With r2SCAN meta-GGA, we obtain for K3Li2AlGe2S8 (P1) a shear modulus of elasticity of 6 GPa and an elastic modulus of 16 GPa.